Compound	System	Method	Remark	Result
Ruddlesden-Popper Sr2TiO4 with 1 K for Sr and 1 Ta for Ti in 4 formula units	lowest arrangement found, stress-free, space group Pmm2, the ideal Ruddlesden-Popper cell's axes a ≤ b, single domain at 0 K and fixed strain	DFT-LDA	the same calculation in r2SCAN+rVV10 missed its lab check	mean zero-frequency dielectric permittivity ε(0) 65.5; static dielectric tensor component ε$_{aa}$ 90.0; static dielectric constant along b 90.0; c-axis static dielectric constant 16.5
monoclinic (P21/c) ZrO2 with Y on 12.5% of the cation sites and compensating vacancies on 3.12% of the O sites, with the dopants filling adjacent cation planes in turn, normal to the polar phase's a axis	stress-free, Zr28Y4O62 cell	r²SCAN+rVV10	-	orientationally averaged static dielectric constant, clamped cell 19.0; orientationally averaged ε$_∞$ 4.70; ε$_{min}$^S (static, smallest principal value) 16.0; intermediate principal value of the clamped static dielectric tensor 19.9; largest principal static dielectric constant at fixed strain 21.2
Be-alloyed rock-salt MgO containing 4 Be in place of Mg per 16 formula units	one quasi-random cell, (111) film clamped to the lattice of TiN, space group P1, pseudocubic axes a ≤ b ≤ c, single domain at 0 K and fixed strain	r²SCAN+rVV10 with PBEsol's Born charges and ε∞	this method missed its lab check; for one orientation of the dopants; r2SCAN+rVV10 misses the rise in permittivity seen in real (Be,Mg)O films	mean zero-frequency dielectric permittivity ε(0) 10.0; static k value in the film thickness direction 9.51; static dielectric tensor component ε$_{aa}$ 9.65; static dielectric constant along b 10.1; c-axis static dielectric constant 10.3
rutile TiO2 with 2 La for Ti and 1 O vacancy in 8 formula units	lowest arrangement found, (101) film clamped to the lattice of SnO2, space group P1, the ideal rutile cell's axes, single domain at 0 K and fixed strain	DFT (PBEsol)	the same calculation in r2SCAN+rVV10 missed its lab check; the rutile cell is probably only metastable; the rutile cell is partly reconstructed; for one orientation of the dopants; undoped rutile TiO2 comes out much too soft	mean zero-frequency dielectric permittivity ε(0) 23.7; static k value in the film thickness direction 30.6; static dielectric tensor component ε$_{aa}$ 22.6; static dielectric constant along b 20.7; c-axis static dielectric constant 27.9
polar Pca2₁ phase of ZrO$_2$ with 6.25 cat.% Gd and compensating vacancies on 1.56% of O sites	(001) film at +2% biaxial strain, one quasi-random Zr30Gd2O63 cell	DFT (PBEsol)	not checked against measurements	orientationally averaged static dielectric constant, clamped cell 29.7; through-thickness static dielectric constant at fixed strain 32.0; orientationally averaged ε$_∞$ 5.42; static dielectric tensor component ε$_{11}$ at fixed strain, with 1 along the long axis a 23.9; static dielectric tensor component ε$_{22}$ at constant strain 33.1; ε$_c$ at fixed strain (static, polar axis) 32.0
polar Pca2₁ phase of HfO$_2$ with 6.25 cat.% Pr and compensating vacancies on 1.56% of O sites	stress-free, one quasi-random Hf30Pr2O63 cell	r2SCAN meta-GGA	-	orientationally averaged static dielectric constant, clamped cell 22.5; static dielectric tensor component ε$_{11}$ at fixed strain, with 1 along the long axis a 19.9; static dielectric tensor component ε$_{22}$ at constant strain 23.9; ε$_c$ at fixed strain (static, polar axis) 23.6
dual cation-doped m-ZrO$_2$ (P21/c) with Y on 12.5% and Ti on 6.25% of cation sites and charge-compensating vacancies on 3.12% of O sites	stress-free, one quasi-random Zr26Y4Ti2O62 cell	HSE06 hybrid DFT	-	orientationally averaged static dielectric constant, clamped cell 20.4; ε$_{min}$^S (static, smallest principal value) 16.7; intermediate principal value of the clamped static dielectric tensor 20.7; largest principal static dielectric constant at fixed strain 23.9
polar Pca2₁ phase of HfO$_2$ with 3.12 cat.% Be and compensating vacancies on 1.56% of O sites	(111) film at 0% biaxial strain, one quasi-random Hf31BeO63 cell	DFT (PBEsol)	not checked against measurements	orientationally averaged static dielectric constant, clamped cell 22.2; through-thickness static dielectric constant at fixed strain 23.1; orientationally averaged ε$_∞$ 5.05; static dielectric tensor component ε$_{11}$ at fixed strain, with 1 along the long axis a 19.6; static dielectric tensor component ε$_{22}$ at constant strain 24.3; ε$_c$ at fixed strain (static, polar axis) 22.8